Computed values

Q: What does rVV10 give for an isolated sheet of V2Sn2S5Se3 (Cm) (1 ML) (remark: doubtful)?
A: The work function is 5.76 eV.

Q: What does PBEsol give for Y2TiInN (P4/mmm)?
A: The elastic constant C13 is 72.96 GPa, the elastic constant C33 is 231.4 GPa, the elastic constant C44 is 75.95 GPa, the largest spin moment on one atom is 0.555 μB and the Poisson's ratio (Hill average) is 0.233.

Task: estimate the PBEsol result for Al substituting for In (next to 4 Po) in AgIn2Po3At (P1) (1 in 8).
Answer: lattice constant a 4.536 Å, lattice constant b 7.763 Å, lattice constant c 7.945 Å, mean distance from the doped site to its 4 nearest neighbours 2.738 Å and change in volume per atom -1.296 %

Task: estimate the HSE06 result for double perovskite strontium aluminum tantalate.
Answer: calculated widest gap near the Fermi level 5.180 eV and calculated gap between filled and empty levels 5.180 eV